Relaxed structures from a DFT study of these cases:
- RuO4 adsorbed on a full inhibitor layer of hexanethiol (bound by HexSH → C6H13S* + ½ H2; 5.6 per nm²) on bare TiN(100)
- the reaction [C6H12S]H* + RuO4 → [C6H12S]ORuO2(OH)* at a full inhibitor layer of hexanethiol (bound by HexSH → C6H13S* + ½ H2; 5.6 per nm²) on bare TiN(100)
- the reaction RuO4 → RuO3* + O* at a full inhibitor layer of hexanethiol (bound by HexSH → C6H13S* + ½ H2; 5.6 per nm²) on bare TiN(100)
- RuO4 adsorbed on a full inhibitor layer of hexanethiol (bound by HexSH → C6H13S* + ½ H2; 5.6 per nm²), less one molecule per cell, on bare TiN(100)
- the reaction [C6H13S]* + RuO4 → [C6H13S]ORuO3* at a full inhibitor layer of hexanethiol (bound by HexSH → C6H13S* + ½ H2; 5.6 per nm²), less one molecule per cell, on bare TiN(100)

They can include metastable forms and reference structures, such as a clean host or a free molecule. Learned potentials proposed many of the starting structures, and made any amorphous part.

A slab (C60H130N80O4RuS10Ti80), relaxed in r2SCAN+rVV10 with the first 80 atoms held:
365
Lattice="13.3585 0 0 0 13.3585 0 0 0 32.5" pbc="T T F"
N 0 0 6
N 6.679 0 6
Ti 4.676 0.668 6
Ti 11.355 0.668 6
N 2.672 1.336 6
N 9.351 1.336 6
Ti 0.668 2.004 6
Ti 7.347 2.004 6
N 5.343 2.672 6
N 12.023 2.672 6
Ti 3.34 3.34 6
Ti 10.019 3.34 6
N 1.336 4.008 6
N 8.015 4.008 6
Ti 6.011 4.676 6
Ti 12.691 4.676 6
N 4.008 5.343 6
N 10.687 5.343 6
Ti 2.004 6.011 6
Ti 8.683 6.011 6
N 0 6.679 6
N 6.679 6.679 6
Ti 4.676 7.347 6
Ti 11.355 7.347 6
N 2.672 8.015 6
N 9.351 8.015 6
Ti 0.668 8.683 6
Ti 7.347 8.683 6
N 5.343 9.351 6
N 12.023 9.351 6
Ti 3.34 10.019 6
Ti 10.019 10.019 6
N 1.336 10.687 6
N 8.015 10.687 6
Ti 6.011 11.355 6
Ti 12.691 11.355 6
N 4.008 12.023 6
N 10.687 12.023 6
Ti 2.004 12.691 6
Ti 8.683 12.691 6
Ti 0 0 8.112
Ti 6.679 0 8.112
N 4.676 0.668 8.112
N 11.355 0.668 8.112
Ti 2.672 1.336 8.112
Ti 9.351 1.336 8.112
N 0.668 2.004 8.112
N 7.347 2.004 8.112
Ti 5.343 2.672 8.112
Ti 12.023 2.672 8.112
N 3.34 3.34 8.112
N 10.019 3.34 8.112
Ti 1.336 4.008 8.112
Ti 8.015 4.008 8.112
N 6.011 4.676 8.112
N 12.691 4.676 8.112
Ti 4.008 5.343 8.112
Ti 10.687 5.343 8.112
N 2.004 6.011 8.112
N 8.683 6.011 8.112
Ti 0 6.679 8.112
Ti 6.679 6.679 8.112
N 4.676 7.347 8.112
N 11.355 7.347 8.112
Ti 2.672 8.015 8.112
Ti 9.351 8.015 8.112
N 0.668 8.683 8.112
N 7.347 8.683 8.112
Ti 5.343 9.351 8.112
Ti 12.023 9.351 8.112
N 3.34 10.019 8.112
N 10.019 10.019 8.112
Ti 1.336 10.687 8.112
Ti 8.015 10.687 8.112
N 6.011 11.355 8.112
N 12.691 11.355 8.112
Ti 4.008 12.023 8.112
Ti 10.687 12.023 8.112
N 2.004 12.691 8.112
N 8.683 12.691 8.112
N 13.345 0.003 10.24
Ti 4.671 0.666 10.21
Ti 0.66 1.981 10.242
Ti 7.324 1.99 10.229
Ti 3.322 3.341 10.239
Ti 10.041 3.345 10.219
Ti 6.031 4.694 10.221
Ti 12.692 4.667 10.226
Ti 2.014 6.023 10.221
Ti 8.678 6.006 10.228
Ti 4.662 7.335 10.224
Ti 11.371 7.344 10.23
Ti 0.68 8.688 10.25
Ti 7.368 8.676 10.219
Ti 3.306 10.032 10.221
N 1.323 10.682 10.245
Ti 6.003 11.36 10.233
N 10.691 12.018 10.21
Ti 8.71 12.692 10.225
Ti 11.37 0.639 10.253
N 2.666 1.328 10.268
N 9.348 1.346 10.271
N 5.334 2.683 10.26
N 12.025 2.661 10.254
N 1.331 4.006 10.276
N 8.021 3.994 10.264
N 4.014 5.332 10.277
N 10.687 5.347 10.255
N 0.011 6.676 10.283
N 6.681 6.687 10.254
N 2.674 8.021 10.258
N 9.364 8.015 10.292
N 5.338 9.349 10.269
N 12.027 9.355 10.275
Ti 10.032 10.035 10.262
N 8.014 10.692 10.269
Ti 12.689 11.375 10.288
N 3.988 12.027 10.267
Ti 1.948 12.681 10.254
N 6.68 13.349 10.266
N 4.719 0.7 12.216
N 6.081 4.711 12.245
N 2.064 6.025 12.236
N 8.703 12.743 12.219
N 11.322 0.689 12.262
N 0.729 2.017 12.293
N 7.265 1.96 12.28
N 3.267 3.308 12.298
N 10.077 3.366 12.258
N 12.634 4.652 12.267
N 8.64 5.976 12.276
N 4.687 7.329 12.272
N 11.409 7.363 12.258
N 0.681 8.632 12.346
N 7.383 8.717 12.259
Ti 5.336 9.343 12.287
N 3.343 10.058 12.285
N 5.922 11.323 12.281
N 12.687 11.335 12.278
N 1.938 12.689 12.253
Ti 2.685 1.317 12.357
Ti 9.308 1.368 12.375
Ti 5.339 2.685 12.363
Ti 12.013 2.662 12.403
Ti 1.329 4.021 12.402
Ti 8.029 3.996 12.362
Ti 4.035 5.323 12.397
Ti 10.7 5.35 12.395
Ti 0.038 6.644 12.405
Ti 9.348 7.958 12.389
Ti 12.01 9.335 12.373
N 9.995 9.998 12.365
Ti 8.007 10.695 12.366
Ti 4 12.048 12.378
Ti 6.67 13.32 12.396
Ti 6.689 6.701 12.452
Ti 2.695 7.998 12.498
Ti 1.353 10.675 12.621
Ti 10.673 12.058 12.709
Ti 13.351 0.039 12.868
O 10.633 12.215 14.333
O 1.319 10.528 14.359
S 3.8 0.125 14.503
S 8.865 2.748 14.483
S 4.976 4.081 14.479
S 0.978 5.431 14.535
S 7.575 12.057 14.477
O 0.044 12.705 14.496
S 12.73 1.998 14.608
S 10.47 6.511 14.556
S 6.867 7.718 14.656
S 3.396 8.075 14.745
H 9.752 10.241 14.833
S 11.996 9.425 15.042
H 6.7 1.863 15.133
H 2.819 3.269 15.21
H 10.635 1.03 15.313
H 5.434 11.185 15.262
H 12.234 4.69 15.466
H 8.52 5.461 15.503
C 7.656 2.032 15.641
H 1.152 8.359 15.597
C 10.293 9.768 15.647
Ru 13.32 11.175 15.583
C 3.794 3.419 15.687
C 6.439 11.305 15.682
H 2.43 11.896 15.663
C 11.588 1.236 15.796
H 5.179 6.492 15.81
H 9.884 8.774 15.816
H 8.053 1.052 15.92
C 13.237 4.842 15.866
C 9.511 5.712 15.884
H 6.833 10.304 15.881
H 12.041 0.269 16.025
H 4.176 2.435 15.969
C 2.126 8.156 16.041
C 2.989 12.778 15.972
H 10.013 4.767 16.104
C 6.15 6.885 16.106
H 0.267 3.863 16.15
H 6.783 6.04 16.381
H 2.097 7.134 16.421
H 1.104 0.354 16.451
H 7.009 3.859 16.563
H 3.236 5.28 16.599
H 3.827 12.422 16.577
H 2.474 1.404 16.665
H 10.738 11.562 16.741
C 2.138 0.376 16.802
H 10.924 2.993 16.846
H 12.774 6.732 16.801
H 5.885 13.081 16.759
C 7.489 2.922 16.864
C 3.687 4.328 16.902
H 8.847 7.484 16.89
H 5.43 8.729 16.906
H 2.21 10.139 16.892
C 10.194 10.626 16.895
H 9.137 10.915 16.972
C 6.432 12.151 16.951
C 11.417 2.04 17.065
C 13.229 5.771 17.069
C 9.445 6.597 17.121
C 2.416 9.109 17.192
O 0.022 11.37 17.245
H 7.462 12.451 17.179
H 8.48 3.184 17.25
H 4.696 4.562 17.259
C 5.996 7.862 17.259
H 0.9 5.984 17.366
H 10.452 6.957 17.361
H 12.398 2.279 17.488
H 3.473 9.067 17.464
H 5.679 2.016 17.628
H 6.978 8.241 17.568
H 9.62 1.017 17.686
H 1.866 3.497 17.712
C 6.69 2.261 17.981
C 2.892 3.701 18.042
H 11.485 4.901 18.008
H 4.837 11.092 17.964
C 10.609 1.261 18.096
H 7.837 5.555 18.115
H 4.271 6.936 18.138
H 0.523 8.579 18.069
H 11.648 9.609 18.133
H 7.159 1.306 18.24
C 10.607 9.952 18.195
C 5.861 11.432 18.167
C 2.215 0.001 18.28
H 11.102 0.299 18.282
H 3.328 2.726 18.292
C 12.519 5.147 18.266
C 8.849 5.903 18.341
H 9.991 9.06 18.343
C 5.281 7.23 18.448
C 1.561 8.715 18.395
H 6.45 10.527 18.357
H 2.207 12.269 18.376
H 13 4.191 18.507
H 9.427 5 18.572
H 3.183 0.334 18.682
H 5.79 6.3 18.73
H 1.897 7.728 18.742
H 0.141 0.129 18.789
H 1.004 1.648 18.977
H 6.109 4.077 18.986
C 1.088 0.565 19.13
H 2.393 5.528 19.067
H 9.973 2.982 19.225
C 6.599 3.127 19.232
H 5.316 13.235 19.2
C 2.865 4.564 19.296
H 12.027 6.983 19.279
H 8.266 7.723 19.33
H 1.047 10.598 19.279
H 9.492 11.419 19.311
C 10.456 2.013 19.41
H 4.657 9.059 19.391
C 10.443 10.873 19.401
H 11.233 11.635 19.388
C 5.868 12.313 19.41
C 12.541 6.037 19.5
H 7.612 3.389 19.563
H 3.894 4.799 19.594
C 8.807 6.8 19.573
C 1.576 9.685 19.568
H 6.9 12.621 19.628
H 0.219 6.314 19.73
C 5.189 8.141 19.664
H 11.451 2.247 19.809
H 9.824 7.111 19.835
H 2.607 9.98 19.803
H 4.853 2.171 20.045
H 6.196 8.457 19.962
H 8.656 1.041 20.064
H 1.117 3.662 20.153
C 5.858 2.458 20.381
H 4.248 11.327 20.406
C 9.66 1.245 20.455
C 2.137 3.911 20.463
H 10.893 5.065 20.481
H 7.137 5.823 20.5
H 3.493 7.156 20.525
H 13.309 8.667 20.52
C 1.283 0.269 20.611
H 10.125 0.266 20.61
H 6.366 1.523 20.635
C 5.273 11.637 20.637
H 2.622 2.955 20.696
C 11.912 5.386 20.725
H 9.667 9.377 20.725
C 10.462 10.131 20.731
H 1.431 12.55 20.737
C 8.147 6.142 20.777
C 4.486 7.487 20.846
C 0.921 9.085 20.807
H 11.403 9.579 20.821
H 5.83 10.718 20.847
H 2.211 0.74 20.956
H 12.461 4.469 20.969
H 8.69 5.224 21.031
H 12.54 0.278 21.137
H 5.028 6.577 21.129
H 1.519 8.235 21.157
H 13.351 1.818 21.415
H 5.242 4.27 21.402
C 0.118 0.732 21.474
H 1.615 5.74 21.503
H 9.097 2.965 21.647
C 5.754 3.33 21.623
H 0.069 10.897 21.634
H 4.661 0.06 21.714
C 2.091 4.779 21.712
H 11.35 7.233 21.714
C 9.561 1.984 21.781
H 7.552 7.979 21.764
H 3.786 9.297 21.812
C 11.886 6.306 21.938
C 0.726 10.079 21.942
C 10.283 11.041 21.938
H 9.329 11.575 21.887
C 5.263 12.521 21.876
H 6.744 3.58 22.011
C 8.08 7.05 21.997
H 11.076 11.791 21.992
H 3.096 4.987 22.088
C 4.349 8.395 22.06
H 6.274 12.845 22.139
H 10.554 2.148 22.209
H 12.897 6.583 22.244
H 9.08 7.32 22.345
H 1.677 10.521 22.253
H 5.199 2.829 22.419
H 5.327 8.709 22.434
H 0.259 0.469 22.524
H 8.967 1.432 22.512
H 1.527 4.297 22.514
H 4.849 11.992 22.737
H 11.395 5.834 22.792
H 7.555 6.57 22.826
H 0.276 9.605 22.818
H 3.827 7.891 22.876
H 10.298 10.476 22.872

A slab (C60H130N80O4RuS10Ti80), relaxed in r2SCAN+rVV10 with the first 80 atoms held:
365
Lattice="13.3585 0 0 0 13.3585 0 0 0 32.5" pbc="T T F"
N 0 0 6
N 6.679 0 6
Ti 4.676 0.668 6
Ti 11.355 0.668 6
N 2.672 1.336 6
N 9.351 1.336 6
Ti 0.668 2.004 6
Ti 7.347 2.004 6
N 5.343 2.672 6
N 12.023 2.672 6
Ti 3.34 3.34 6
Ti 10.019 3.34 6
N 1.336 4.008 6
N 8.015 4.008 6
Ti 6.011 4.676 6
Ti 12.691 4.676 6
N 4.008 5.343 6
N 10.687 5.343 6
Ti 2.004 6.011 6
Ti 8.683 6.011 6
N 0 6.679 6
N 6.679 6.679 6
Ti 4.676 7.347 6
Ti 11.355 7.347 6
N 2.672 8.015 6
N 9.351 8.015 6
Ti 0.668 8.683 6
Ti 7.347 8.683 6
N 5.343 9.351 6
N 12.023 9.351 6
Ti 3.34 10.019 6
Ti 10.019 10.019 6
N 1.336 10.687 6
N 8.015 10.687 6
Ti 6.011 11.355 6
Ti 12.691 11.355 6
N 4.008 12.023 6
N 10.687 12.023 6
Ti 2.004 12.691 6
Ti 8.683 12.691 6
Ti 0 0 8.112
Ti 6.679 0 8.112
N 4.676 0.668 8.112
N 11.355 0.668 8.112
Ti 2.672 1.336 8.112
Ti 9.351 1.336 8.112
N 0.668 2.004 8.112
N 7.347 2.004 8.112
Ti 5.343 2.672 8.112
Ti 12.023 2.672 8.112
N 3.34 3.34 8.112
N 10.019 3.34 8.112
Ti 1.336 4.008 8.112
Ti 8.015 4.008 8.112
N 6.011 4.676 8.112
N 12.691 4.676 8.112
Ti 4.008 5.343 8.112
Ti 10.687 5.343 8.112
N 2.004 6.011 8.112
N 8.683 6.011 8.112
Ti 0 6.679 8.112
Ti 6.679 6.679 8.112
N 4.676 7.347 8.112
N 11.355 7.347 8.112
Ti 2.672 8.015 8.112
Ti 9.351 8.015 8.112
N 0.668 8.683 8.112
N 7.347 8.683 8.112
Ti 5.343 9.351 8.112
Ti 12.023 9.351 8.112
N 3.34 10.019 8.112
N 10.019 10.019 8.112
Ti 1.336 10.687 8.112
Ti 8.015 10.687 8.112
N 6.011 11.355 8.112
N 12.691 11.355 8.112
Ti 4.008 12.023 8.112
Ti 10.687 12.023 8.112
N 2.004 12.691 8.112
N 8.683 12.691 8.112
Ti 4.688 0.675 10.223
Ti 11.342 0.661 10.235
Ti 0.681 2.01 10.222
Ti 7.334 1.996 10.235
Ti 3.327 3.332 10.237
Ti 10.031 3.345 10.222
Ti 6.021 4.679 10.223
Ti 12.678 4.668 10.237
Ti 2.014 6.015 10.224
Ti 8.669 6.004 10.236
Ti 4.66 7.339 10.236
Ti 11.366 7.352 10.224
Ti 0.653 8.675 10.235
Ti 7.358 8.688 10.223
Ti 3.35 10.025 10.222
Ti 10.005 10.012 10.234
Ti 5.998 11.348 10.234
Ti 12.703 11.36 10.222
Ti 1.991 12.684 10.234
Ti 8.696 12.697 10.222
N 13.353 0.009 10.265
N 2.677 1.326 10.27
N 9.346 1.344 10.265
N 5.338 2.679 10.267
N 12.027 2.662 10.27
N 1.331 4.016 10.268
N 8.019 3.997 10.27
N 4.011 5.332 10.271
N 10.681 5.352 10.267
N 0.003 6.669 10.27
N 6.672 6.687 10.266
N 2.664 8.023 10.266
N 9.354 8.005 10.267
N 5.346 9.341 10.267
N 12.016 9.359 10.266
N 1.339 10.677 10.268
N 8.009 10.695 10.265
N 4.001 12.031 10.266
N 10.691 12.013 10.268
N 6.684 13.349 10.269
N 11.288 0.636 12.295
N 4.736 0.698 12.255
N 0.729 2.035 12.25
N 7.282 1.971 12.297
N 3.276 3.308 12.302
N 10.078 3.371 12.25
N 12.624 4.644 12.299
N 6.066 4.705 12.256
N 2.061 6.04 12.259
N 8.61 5.978 12.288
N 4.601 7.313 12.285
N 11.414 7.376 12.26
N 0.597 8.65 12.289
N 7.406 8.713 12.258
N 3.398 10.05 12.256
N 9.949 9.986 12.29
N 5.942 11.322 12.291
N 12.751 11.386 12.254
N 1.935 12.658 12.292
N 8.745 12.722 12.252
Ti 13.353 0.021 12.376
Ti 2.688 1.315 12.374
Ti 9.347 1.357 12.379
Ti 12.038 2.65 12.372
Ti 5.338 2.693 12.385
Ti 1.328 4.031 12.383
Ti 8.028 3.982 12.373
Ti 4.021 5.314 12.373
Ti 10.676 5.368 12.376
Ti 0.015 6.653 12.376
Ti 6.667 6.703 12.373
Ti 2.661 8.037 12.374
Ti 9.363 7.994 12.373
Ti 5.353 9.332 12.371
Ti 12.014 9.372 12.375
Ti 1.349 10.666 12.372
Ti 8.007 10.707 12.374
Ti 3.999 12.045 12.377
Ti 10.702 12.002 12.372
Ti 6.695 13.337 12.372
S 3.605 0.08 14.508
S 12.977 1.415 14.502
S 8.982 2.742 14.51
S 4.987 4.064 14.536
S 0.938 5.416 14.531
S 10.233 6.771 14.503
S 6.221 8.11 14.493
S 2.239 9.442 14.501
S 11.608 10.773 14.504
S 7.613 12.103 14.499
H 8.042 5.926 15.088
H 4.033 7.286 15.119
H 0.058 8.624 15.148
H 10.823 0.578 15.21
H 6.839 1.896 15.245
H 12.137 4.534 15.163
H 9.433 9.955 15.171
H 5.438 11.287 15.166
H 1.438 12.608 15.187
H 2.864 3.196 15.306
C 8.968 6.127 15.64
C 4.98 7.446 15.646
C 11.79 0.736 15.7
C 7.813 2.052 15.723
C 13.067 4.756 15.7
C 1.011 8.776 15.667
C 10.389 10.111 15.682
C 6.396 11.44 15.676
C 2.397 12.769 15.693
C 3.841 3.364 15.771
H 8.2 1.069 16.004
H 4.243 2.386 16.046
H 9.339 5.167 16.005
H 5.345 6.466 15.962
H 1.374 7.792 15.972
H 10.755 9.129 15.991
H 6.759 10.456 15.983
H 2.77 11.789 15.998
H 12.169 13.112 15.993
H 0.104 3.805 16.066
H 8.251 8.001 16.408
H 12.37 6.642 16.454
H 4.356 9.316 16.496
H 0.397 10.64 16.537
H 9.796 11.986 16.543
H 5.8 13.311 16.545
H 1.768 1.267 16.567
H 11.176 2.586 16.595
H 7.204 3.893 16.642
H 3.234 5.206 16.682
C 12.81 5.721 16.849
C 8.728 7.093 16.79
C 4.8 8.375 16.837
C 2.238 0.333 16.892
C 11.658 1.654 16.905
C 7.7 2.962 16.936
C 0.845 9.697 16.866
C 10.231 11.039 16.877
C 6.241 12.364 16.873
C 3.718 4.272 16.987
H 9.696 7.398 17.198
H 5.786 8.622 17.243
H 3.231 0.596 17.274
H 12.661 1.921 17.26
H 8.71 3.235 17.267
H 4.721 4.537 17.345
H 0.411 5.998 17.304
H 1.837 9.942 17.264
H 11.225 11.272 17.278
H 7.235 12.599 17.272
H 10.979 4.755 17.465
H 6.902 6.201 17.523
H 2.951 7.524 17.56
H 12.367 8.825 17.598
H 8.38 10.196 17.6
H 4.4 11.5 17.593
H 0.435 12.775 17.643
H 9.868 0.767 17.722
H 5.939 2.063 17.815
H 1.957 3.295 17.752
C 11.906 5.123 17.922
C 7.891 6.483 17.908
C 3.951 7.763 17.945
C 0.008 9.076 17.977
C 9.38 10.433 17.986
C 5.398 11.744 17.979
C 1.429 13.056 18.016
C 10.885 1.017 18.052
C 6.965 2.322 18.108
C 2.929 3.638 18.131
H 8.361 5.549 18.235
H 4.394 6.808 18.248
H 11.357 0.064 18.32
H 12.398 4.239 18.349
H 0.463 8.124 18.276
H 9.818 9.476 18.293
H 5.846 10.788 18.276
H 1.912 12.119 18.318
H 7.454 1.374 18.365
H 3.45 2.744 18.494
H 10.952 6.915 18.66
H 7.233 8.333 18.805
H 4.739 0.202 18.935
H 2.204 5.507 18.881
H 3.342 9.607 18.873
H 12.744 10.91 18.916
H 8.781 12.283 18.915
H 0.719 1.498 18.951
H 10.286 2.834 19.036
C 11.568 6.095 19.046
H 6.37 4.133 19.107
C 7.73 7.404 19.11
C 1.273 0.596 19.237
C 3.829 8.668 19.164
C 13.239 9.974 19.2
C 9.255 11.338 19.206
C 5.262 12.634 19.206
C 10.814 1.906 19.286
C 6.944 3.226 19.332
C 2.692 4.611 19.28
H 12.487 6.577 19.394
H 7.969 3.567 19.535
H 8.723 7.704 19.465
H 4.833 8.947 19.505
H 0.883 10.26 19.542
H 6.257 12.942 19.548
H 2.259 0.944 19.569
H 11.83 2.208 19.573
H 10.258 11.605 19.56
H 3.646 4.942 19.707
H 9.894 5.045 19.887
H 5.975 6.444 19.897
H 1.097 3.352 20.003
H 2.073 7.727 19.961
H 11.497 9 19.993
H 7.48 10.41 19.98
H 3.572 11.558 19.978
H 12.929 12.937 20.05
H 9.132 0.917 20.174
C 10.863 5.434 20.222
C 6.962 6.762 20.258
C 3.064 8.034 20.318
C 8.47 10.706 20.347
C 4.525 11.951 20.349
H 5.361 2.254 20.419
C 1.827 4.062 20.417
H 0.438 5.68 20.416
C 12.48 9.328 20.351
C 0.557 13.27 20.393
C 10.134 1.242 20.474
H 11.441 4.558 20.537
C 6.394 2.581 20.596
H 7.479 5.845 20.556
H 3.576 7.115 20.624
H 8.966 9.776 20.649
H 10.68 0.327 20.735
H 13.008 8.417 20.658
H 5.101 11.08 20.679
H 1.103 12.357 20.658
H 6.97 1.673 20.814
C 1.059 5.156 21.141
H 10.099 7.251 21.141
H 3.614 0.339 21.204
H 6.28 8.591 21.215
O 2.652 3.276 21.296
H 2.375 9.862 21.272
H 11.762 11.149 21.293
H 7.787 12.536 21.298
H 13.245 1.719 21.396
C 10.66 6.355 21.417
H 9.486 3.058 21.461
C 6.793 7.661 21.475
C 2.909 8.943 21.529
C 4.258 12.873 21.526
C 0.402 0.784 21.63
H 5.778 4.377 21.648
H 1.731 5.889 21.593
C 12.304 10.238 21.559
C 8.312 11.613 21.559
C 10.033 2.143 21.696
C 6.441 3.522 21.793
H 11.619 6.683 21.826
H 7.452 3.91 21.941
H 0.403 4.745 21.909
H 7.761 7.931 21.903
H 3.883 9.229 21.933
H 5.185 13.294 21.923
H 13.27 10.541 21.971
H 9.284 11.895 21.972
H 1.371 1.047 22.056
H 11.023 2.434 22.057
H 10.112 5.853 22.217
H 3.917 1.843 22.341
H 6.209 7.164 22.253
H 2.355 8.447 22.329
H 3.747 12.36 22.344
H 13.182 0.276 22.405
H 11.746 9.738 22.353
H 7.744 11.121 22.351
H 9.513 1.646 22.517
H 6.134 3.025 22.712
Ru 2.793 3.757 23.115
O 3.873 2.228 23.232
O 3.722 5.16 23.258
O 1.342 3.456 23.918
